{"compound": "titanium diboride", "space_group": "P6/mmm", "system": "AlB2-type crystal, [2-1-10] tensile test, cell otherwise free to relax", "method": "DFT (r2SCAN)", "remark": "past the first instability in r2SCAN", "relative change in volume ΔV/V0 under 20% tensile strain [%]": 15.7, "relative change in volume ΔV/V0 under 22.5% tensile strain [%]": 17.6, "relative change in volume ΔV/V0 under 25% tensile strain [%]": 19.6, "relative change in volume ΔV/V0 under 27.5% tensile strain [%]": 21.6, "relative change in volume ΔV/V0 under 30% tensile strain [%]": 23.4, "relative change in volume ΔV/V0 under 32.5% tensile strain [%]": 25.4}
{"compound": "hydroxyl-covered wurtzite-type ZnO(0001) bearing 5.6 bridge-bonded OH groups per square nanometer", "system": "surface O atom (bonded to H and Zn, and to In of the adsorbate; donating an H bond to O; 0.6 Å above the adsorbate-free surface's top heavy atom) beside the adsorbed product of the step O-H* + In(NMe2)3 → O-In(NMe2)2* + HNMe2, surface coverage 0.92 nm⁻²", "method": "r2SCAN+rVV10", "remark": "the slab has an unscreened polarization field; the product may have lower forms", "bond length d(O-H) [Å]": 0.97, "bond length d(O-Zn) [Å]": 1.96, "bond length between surface O and adsorbate In [Å]": 2.13, "H···acceptor distance of the hydrogen bond donated to O [Å]": 1.95}
{"compound": "a-InZnO (In:Zn = 5:1)", "system": "O atom (bonded to 3 In at 2.05 to 2.15 Å), melt-quench model no. 6, without defects", "method": "LAK on r2SCAN geometries", "remark": "such values missed their lab check; a learned potential made the glass", "¹⁷O quadrupole coupling C_Q (eQV_zz/h) [MHz]": 3.90}
{"compound": "amorphous indium gallium zinc oxide with an atomic ratio of In:Ga:Zn = 2:3:1", "system": "O atom (bonded to 2 Ga and 1 Zn; 2.57 Å from the defect) at interstitial H (charge -1; as H on metal; nearest metals Ga at 1.7 Å, Zn at 1.8 Å, Ga at 2.7 Å, Ga at 3.1 Å and In at 3.2 Å)", "method": "HSE06 on r2SCAN geometries", "remark": "such values missed their lab check; a learned potential made the glass; usually not the lowest form at this charge", "¹⁷O quadrupole coupling C_Q (eQV_zz/h) [MHz]": 5.78}
{"compound": "the aqueous cleavage of the Si-O bond of Si(OH)3-OH by water", "system": "4 further explicit waters, in pure water, an alternative to the lowest path found, associative path", "method": "LC-ωPBE-D3(BJ)/SMD//B3LYP-D4", "remark": "this method missed its lab check", "ΔG‡ at 25 °C (maximum rise in G from the reactants or any prior minimum) [kJ/mol]": 86.6}
{"compound": "reaction Ir(C2H4)2(acac)* → Ir(CH3C(O)CC(CH3)O)(C2H4)2* + H* on Ir(211) precovered with 2.2 B per nm²", "system": "1.82 nm² cell, acac: acetylacetonate", "method": "harmonic transition-state theory on r2SCAN+rVV10//rev-vdW-DF2", "remark": "the same calculation in rev-vdW-DF2 missed its lab check on clean surfaces' barriers; it may split as it lands; may be too fast, as any rise to the separated fragments isn't counted", "log10 of the forward rate coefficient in s⁻¹ at 200 °C": 8.8, "log10 of the forward rate coefficient in s⁻¹ at 300 °C": 9.5, "log10 of the forward rate coefficient in s⁻¹ at 400 °C": 10.0}
{"compound": "reaction Co(iPr-amd)2* → Co(CH3CH(CH3)NC(CH2)NCH(CH3)CH3)(iPr-amd)* + H* on Si-terminated CoSi2(111) precovered with 0.7 iPr-amd per nm²", "system": "1.49 nm² cell, iPr-amd: N,N'-diisopropylacetamidinate", "method": "harmonic transition-state theory on RPBE//rev-vdW-DF2", "remark": "the barrier may be far too high, as the path may not begin at the reactant's lowest pose; may be too fast, as any rise to the separated fragments isn't counted; may be bound too weakly, as this method favours another spin", "log10 of the probability of reaction per impinging gas molecule at 300 °C, provided the layer does not block it": -37.3}
{"compound": "clean m-ZrO2(-111)", "system": "reaction Zr(OiPr)* + iPrOH(g) → Zr(OiPr)2* + H* (on O) at a top Zr atom (originally bonded to 6 O), lateral cell area of 1.33 nm²", "method": "r2SCAN+rVV10", "remark": "not checked against measurements", "energy change on ligand uptake [eV]": -1.67}
{"compound": "Al3InP4", "space_group": "P-43m", "system": "Cu replacing Al (CuAl), alloy with ordered site occupancies", "method": "DFT (r2SCAN)", "QTAIM charge of the Cu atom with the defect in the 0 charge state [e]": 0.40, "QTAIM charge of the Cu atom with the defect in the -2 charge state [e]": 0.29}
{"compound": "baddeleyite-type hafnia", "system": "complex formed by Zr replacing Hf and S replacing O (ZrHf–SO), charge +1, spin 1/2, on the O site with 3 Hf at a mean 2.08 Å, about C1 symmetry, nucleus: O with 3 Hf at 2.08 to 2.14 Å, 2.58 Å from the atom with the most spin", "method": "PBEsol on HSE06 geometries", "remark": "this charge is never the stable one", "isotropic part of the ¹⁷O hyperfine tensor [MHz]": -4.53, "anisotropic ¹⁷O hyperfine coupling constant b (A∥ = a + 2b) [MHz]": -5.46, "eQV_zz/h at the ¹⁷O nucleus [MHz]": -1.12, "atomic spin population (Voronoi partitioning) [electrons]": 0.035}
{"compound": "aluminum nitride", "system": "complex formed by a N interstitial and Sc replacing Al (N_{i}–Sc_{Al}), charge 0, spin 1/2, about Cs symmetry, nucleus: Al with 4 N at 1.87 to 1.90 Å, 4.49 Å from the atom with the most spin, mean of 2 alike", "method": "hybrid DFT (HSE06)", "²⁷Al nuclear quadrupole coupling constant (NQCC) [MHz]": 2.14, "η_EFG": 0.18, "atomic spin population (Voronoi partitioning) [electrons]": 0.005, "Ns↑ − Ns↓ in the atom's PAW sphere [electrons]": 0.002, "p-orbital spin population in the atom's PAW sphere [electrons]": 0.003, "d contribution to the site's PAW-sphere spin magnetisation [electrons]": 0.001}
{"compound": "a single Al adatom on monolayer h-BN under 3% of biaxial tension", "method": "HSE06+D3(BJ)//r2SCAN+rVV10", "remark": "the same calculation in r2SCAN+rVV10 missed its lab check on metal adatoms", "adsorption energy relative to the free atom (negative = bound) [eV]": -0.440}
{"compound": "tantalum nitride", "space_group": "P-6m2", "system": "cleavage along the (01-12) plane, WC structure, interlayer spacing of 0.42 Å at the cleavage plane before separation, one face N-terminated and the other Ta-terminated", "method": "r2SCAN+rVV10 on r2SCAN geometries", "remark": "not checked against measurements; r2SCAN probably overstates the clean faces' magnetism", "ideal work of separation to form two surfaces relaxed with (1×1) periodicity [J/m2]": 7.40, "rigid decohesion energy (sum over both surfaces, no relaxation) [J/m2]": 9.56, "maximum traction under rigid separation (estimated at the r2SCAN peak-traction opening) [GPa]": 74.2}
{"compound": "germanium", "space_group": "P63/mmc", "system": "hexagonal-diamond structure, in tension along [10-10], other stresses relaxed", "method": "DFT (r2SCAN)", "lowest vibrational frequency of a small supercell strained 17.5% in tension (rigid translations removed, imaginary shown as negative) [THz]": 1.48}
{"compound": "amorphous indium gallium zinc oxide with an atomic ratio of In:Ga:Zn = 3:1:2", "system": "In atom (bonded to 5 O; to 6 O without the defect; 2.63 Å from the defect) at an O vacancy (charge +2; the missing O was bonded to 2 In and 1 Zn; nearest metals Zn at 2.2 Å, In at 2.6 Å, In at 2.6 Å, Zn at 2.9 Å and In at 3.1 Å)", "method": "DFT (r2SCAN)", "remark": "such values missed their lab check, which had only other elements; a learned potential made the glass", "¹¹⁵In NMR quadrupolar coupling parameter C_Q [MHz]": -282, "quadrupolar asymmetry": 0.84}
{"compound": "diffusion of the interstitial H along the coincidence interface of Si-terminated NiSi2(111) with Ti-terminated TiN(111)", "system": "7:12 surface unit cells, twist angle 10.9°, in-plane strain in TiN of -2.8% and -2.8%", "method": "DFT-PBEsol", "remark": "the same calculation in r2SCAN missed its lab check; an idealized interface", "segregation energy of the defect from the NiSi2 lattice interior (negative = trapped at the boundary) [eV]": -1.75}